First-principles data

Task: estimate the r²SCAN+rVV10 result for orthorhombic Sr2MnSb2 [No. 62].
Answer: effective mass of electrons along the crystallographic c axis 0.63 mₑ, electron effective mass m_e* along the b direction 4.0 mₑ and electron effective mass along the a axis 7.1 mₑ

Q: What does r²SCAN+U give for trigonal Rb3Cd2MnF9 [No. 164]?
A: The ab-plane effective electron mass is 0.49 mₑ and the effective mass of electrons along the crystallographic c axis is 0.51 mₑ.

Q: What does r²SCAN+rVV10 give for monoclinic BaBiBSe4 [No. 11]?
A: The electron effective mass m_e* along the b direction is 0.26 mₑ, the electron effective mass at 20° from the normal to the ab plane is 0.89 mₑ and the electron effective mass m_e* at 20° from a is 1.8 mₑ.

Q: What does r²SCAN give for rhombohedral PbMg(CO3)2 [No. 148]?
A: The ab-plane effective electron mass is 1.2 mₑ and the effective mass of electrons along the crystallographic c axis is 4.7 mₑ.

Task: estimate the r²SCAN result for LiSr3IrO6 [C2/c].
Answer: electron effective mass m_e* along the b direction 16 mₑ, electron effective mass at 7° from the normal to the ab plane 19 mₑ and electron effective mass m_e* at 7° from a 24 mₑ

Q: What does r²SCAN+U give for orthorhombic Mg6NiFeO8 [No. 47]?
A: The electron effective mass m_e* along the b direction is 1.9 mₑ, the electron effective mass along the a axis is 2.0 mₑ and the effective mass of electrons along the crystallographic c axis is 6.9 mₑ.

Q: What does r²SCAN give for Sm4N2S3 [C2/m]?
A: The electron effective mass m_e* along the b direction is 0.46 mₑ, the electron effective mass m_e* at 8° from a is 2.2 mₑ and the electron effective mass at 8° from the normal to the ab plane is 6.4 mₑ.

Task: estimate the r²SCAN result for orthorhombic CaMgSnO4 [No. 74].
Answer: electron effective mass m_e* along the b direction 0.31 mₑ, effective mass of electrons along the crystallographic c axis 0.37 mₑ and electron effective mass along the a axis 0.45 mₑ

Task: estimate the r²SCAN+U result for Mg3Fe2O5 [P-1].
Answer: electron effective mass at 14° from [1−1−1] 0.38 mₑ, electron effective mass at 8° from [1−11] 0.40 mₑ and electron effective mass m_e* at 31° from a 0.44 mₑ

Q: What does r²SCAN+U give for monoclinic Ba2FeO4 [No. 14]?
A: The m_n* at 26° to the bc-plane normal is 9.7 mₑ and the electron effective mass m_e* along the b direction is 36 mₑ.

Task: estimate the r²SCAN result for orthorhombic LuY7O12 [No. 24].
Answer: electron effective mass along the a axis 0.56 mₑ, electron effective mass m_e* along the b direction 0.56 mₑ and effective mass of electrons along the crystallographic c axis 0.57 mₑ

Q: What does r²SCAN give for monoclinic InGeO3 [No. 15]?
A: The electron effective mass m_e* along the b direction is 1.8 mₑ, the effective mass of electrons along the crystallographic c axis is 2.0 mₑ and the electron effective mass perpendicular to the bc plane is 5.4 mₑ.

Task: estimate the r²SCAN+U result for orthorhombic Cs2TiF5 [No. 47].
Answer: electron effective mass along the a axis 5.8 mₑ

Q: What does r²SCAN give for monoclinic Cs3RbCd2Sn2 [No. 6]?
A: The electron effective mass m_e* along the b direction is 0.53 mₑ, the electron effective mass at 9° from [10−1] is 0.56 mₑ and the electron effective mass at 6° from [101] is 1.0 mₑ.

Q: What does r²SCAN give for monoclinic Rb3TlO3 [No. 12]?
A: The electron effective mass at 16° from [101] is 0.43 mₑ, the electron effective mass m_e* along the b direction is 0.46 mₑ and the electron effective mass at 10° from [10−1] is 0.62 mₑ.

Task: estimate the r²SCAN+rVV10 result for monoclinic K3IBrCl [No. 11].
Answer: m_n* at 17° to the bc-plane normal 0.39 mₑ, electron effective mass m_e* along the b direction 0.41 mₑ and effective mass of electrons at an angle of 17° to the crystallographic c axis 0.42 mₑ

Task: estimate the r²SCAN result for Li4Y3PuSe8 [R-3m].
Answer: ab-plane effective electron mass 6.5 mₑ

Q: What does r²SCAN+U give for rhombohedral MnSiF6 [No. 148]?
A: The ab-plane effective electron mass is 0.59 mₑ and the effective mass of electrons along the crystallographic c axis is 0.61 mₑ.

Q: What does r²SCAN+U give for monoclinic LiCrP2O7 [No. 5]?
A: The electron effective mass at 25° from [101] is 1.4 mₑ and the electron effective mass m_e* along the b direction is 2.1 mₑ.

Q: What does r²SCAN+rVV10 give for orthorhombic BaIn2ThCl8 [No. 47]?
A: The electron effective mass along the a axis is 4.0 mₑ.

Q: What does r²SCAN give for rhombohedral MgMnSe2 [No. 166]?
A: The ab-plane effective electron mass is 0.35 mₑ and the effective mass of electrons along the crystallographic c axis is 0.38 mₑ.

Task: estimate the r²SCAN result for chalcopyrite CuGaS2 [I-42d].
Answer: ab-plane effective electron mass 0.19 mₑ and effective mass of electrons along the crystallographic c axis 0.18 mₑ
Experiment gives it an electron mass of 0.13 m_e (phase-shift-difference).

Q: What does r²SCAN give for BaAg2GeS4 [I-42m]?
A: The ab-plane effective electron mass is 0.21 mₑ and the effective mass of electrons along the crystallographic c axis is 0.34 mₑ.

Q: What does r²SCAN+rVV10 give for triclinic CuSe2Br6 [No. 2]?
A: The electron effective mass at 15° from [110] is 1.8 mₑ, the effective mass of electrons at an angle of 5° to the crystallographic c axis is 3.2 mₑ and the electron effective mass at 28° from [1−10] is 5.0 mₑ.